| compound | space group | system | functional | average volume per atom [Å³ per atom] |
|---|---|---|---|---|
| rhombohedral Mg2AsCl | No. 160 | +1.5% strain applied along the [0001] axis | DFT (PBE) | 27.7 |